## zinc-blende gallium(III) arsenide (F-43m), N-on-As substitution next to a Sn-on-Ga substitution (N(As)–Sn(Ga)), lowest-energy configuration for each charge state
HSE06 results
remark: the pair may not be bound
Fermi level above E_V at which the stable charge state changes between +1 and 0, for a hydrostatic volume change of -1.5%: 1.021 eV
Fermi level above E_V at which the stable charge state changes between +1 and 0, for a hydrostatic volume change of +1.5%: 0.975 eV
charge transition level ε(+1/0) relative to the VBM at -2% biaxial strain in the (001) plane, most favorable defect orientation: 0.936 eV
charge transition level ε(+1/0) relative to the VBM at +2% biaxial strain in the (001) plane, most favorable defect orientation: 0.815 eV
(+1/0) charge transition level above the VBM at -1% strain under uniaxial stress along [110], most favorable defect orientation: 0.924 eV
(+1/0) charge transition level above the VBM at +1% strain under uniaxial stress along [110], most favorable defect orientation: 0.930 eV

## 4H-SiC (P63mc), Mg on Si's site next to Si on C's site, in its lowest form at each charge
HSE06 results
remark: not checked against measurements
Fermi level above E_V at which the stable charge state changes between +3 and 0, for a hydrostatic volume change of -1.5%: 1.191 eV
Fermi level above E_V at which the stable charge state changes between +3 and 0, for a hydrostatic volume change of +1.5%: 1.085 eV
(+3/0) charge transition level above the VBM at +2% biaxial strain in the (001) plane: 0.758 eV
(+3/0) charge transition level above the VBM at -1% strain under uniaxial stress along [100], most favorable defect orientation: 1.161 eV
(+3/0) charge transition level above the VBM at +1% strain under uniaxial stress along [100], most favorable defect orientation: 1.080 eV